Calculated properties

crystal	space group	case	functional	remark	result
YCdAsO	No. 129	-	r²SCAN	-	E_form -2.0 eV per atom
Fe3Ni5	No. 166	ε_biax = -0.8% in the (0001) plane	MEAM (force field)	-	mean atomic volume 11 A^3/atom
NbMoSi2C4	No. 156	P3m1 configuration, 30% heteroatomic pairs	PET-OMat-S (machine-learned potential)	-	E_form 0.2 eV per atom
Nb2Ga	No. 139	-	HISS	-	DOS near EF (about ±0.2 eV) 0.637 states/eV per atom; mean Fermi speed 3.443 10⁵ m/s
U2CoPtPb	No. 26	-	OFR2	doubtful: it includes the strain energy of another functional's geometry	E_form -0.2 eV per atom
Cs3SbBr6	Fm-3m	-	GGA-PBEsol	-	mean atomic volume 45 A^3/atom
C12H4F4Cl2Se2	No. 2	-	LDA	doubtful	electron effective mass m* 3.95 m₀
Hf2ZrSe4Te2	No. 164	ε_biax = +1.5% in the (0001) plane	r2SCAN+D3(BJ)	-	lattice parameter a 3.887 Å; c-axis length 19.04 Å; volumetric mass density 6.794 g/cm3; mean nearest-neighbour distance 2.731 Å; min. Se–1NN distance 2.667 Å; longest Se bond length in the first coordination shell 2.712 Å
Cu2SnGeO6	No. 25	ε_biax = -1% in the (001) plane	r2SCAN+D3(BJ)	-	DOS near EF (about ±0.2 eV) 0.464 states/eV per atom; total energy per atom referenced to zero strain 1.810 meV atom⁻¹; average in-plane stress (tensile positive) -2.084 GPa
NaIn2Br3	No. 15	C2 configuration, 56% heteroatomic pairs	GGA-PBEsol	doubtful: it relaxed to a cell whose proportions differ from the given one's by over 8%	mean atomic volume 32 A^3/atom
MoSi3C4	No. 38	under an applied pressure of 6 GPa	GGA-PBEsol	-	DOS near EF (about ±0.2 eV) 0.392 states/eV per atom
MnRu2Zn	R-3m	-	PBEsol+DMFT	-	maximum dynamically screened moment of a d shell in the paramagnetic state 2.853 μ_B; max. d-shell μ_inst 3.185 μ_B